Simulation summary

PBE0-D4//rev-vdW-DF2 gives gaseous Al2(C7H10F6NO2)2(Me)4 in the saturated vapor over solid Al2(C7H10F6NO2)2(Me)4 (C7H10F6NO2 has SMILES COCCNCC([O-])(C(F)(F)F)C(F)(F)F) (molecular crystal, SG P21/c, 2 f.u./primitive cell, hypothetical packing modeled on the In analog) (remark: the same calculation in rev-vdW-DF2 missed its lab check on differences between like compounds; melting and decomposition are ignored; this method overstates metal-organics' vapor pressures, on average over tenfold) a mole fraction (at the temperature where the vapor pressure is 1 Torr) of 3.7e-08.

PBE0-D4//rev-vdW-DF2 gives gaseous Cd2Cl4 in the saturated vapor over solid CdCl2 (layered structure, space group R-3m, 1 formula unit per primitive cell) (remark: the same calculation in rev-vdW-DF2 missed its lab check on differences between like compounds; melting and decomposition are ignored) a mole fraction (at the temperature where the vapor pressure is 1 Torr) of 0.0039.

rev-vdW-DF2 predicts that gaseous Mo2O2Cl8 in the saturated vapor over solid Mo2O2Cl8 (molecular solid crystallizing in P-1, primitive cell containing 1 formula unit) (remark: this method missed its lab check on differences between like compounds; melting and decomposition are ignored; this functional's sublimation energies depend on the pseudopotentials) has a mole fraction (at the temperature where the vapor pressure is 1 Torr) of 1.8e-06.

rev-vdW-DF2 predicts that gaseous Ga2(NiPr2)2H4 in the saturated vapor over solid Ga2(NiPr2)2H4 (molecular crystal, SG C2/c, 2 f.u./primitive cell, hypothetical packing modeled on the Al analog) (remark: this method missed its lab check on differences between like compounds; melting and decomposition are ignored; this method overstates metal-organics' vapor pressures, on average over tenfold; a very soft mode may overstate the entropy and pressure; this functional's sublimation energies depend on the pseudopotentials) has a mole fraction (at the temperature where the vapor pressure is 1 Torr) of 0.56.

PBE0-D4//rev-vdW-DF2 gives gaseous MoCl5 in the saturated vapor over solid Mo2Cl10 (crystal of discrete molecules packed in C2/m, 3 f.u. in the primitive cell) (remark: the same calculation in rev-vdW-DF2 missed its lab check on differences between like compounds; melting and decomposition are ignored; the crystal's vibrations may need more k-points; the crystal's electronic state is unsure) a mole fraction (at the temperature where the vapor pressure is 1 Torr) of 1.

r2SCAN-D4//rev-vdW-DF2 gives gaseous Rh2(C11H19N2)4 in the saturated vapor over solid Rh2(C11H19N2)4 (C11H19N2 has SMILES CC(C)(C)c1cc(C(C)(C)C)[n-]n1) (molecular crystal, space group C2/c, 2 formula units per primitive cell) (remark: the same calculation in rev-vdW-DF2 missed its lab check on differences between like compounds; melting and decomposition are ignored; this method overstates metal-organics' vapor pressures, on average over tenfold) a mole fraction (at the temperature where the vapor pressure is 1 Torr) of 1.

rev-vdW-DF2 gives gaseous AlC2H8N in the saturated vapor over solid Al3(NMe2)3H6 (molecular crystal, space group P21/c, 4 formula units per primitive cell) (remark: this method missed its lab check on differences between like compounds; melting and decomposition are ignored; this method overstates metal-organics' vapor pressures, on average over tenfold; this functional's sublimation energies depend on the pseudopotentials) a mole fraction (at the temperature where the vapor pressure is 1 Torr) of 1.5e-06.

r2SCAN+rVV10//rev-vdW-DF2 predicts that gaseous CuC3F5O2 in the saturated vapor over solid Cu4(C3F5O2)4 (C3F5O2 has SMILES O=C([O-])C(F)(F)C(F)(F)F) (molecular solid with P-1 symmetry, 2-formula-unit primitive cell, idealized ordered version of a disordered crystal) (remark: the same calculation in rev-vdW-DF2 missed its lab check on differences between like compounds; melting and decomposition are ignored; the crystal's bond lengths may be wrong, to judge by measurements; a very soft mode may overstate the entropy and pressure) has a mole fraction (at the temperature where the vapor pressure is 1 Torr) of 2.7e-11.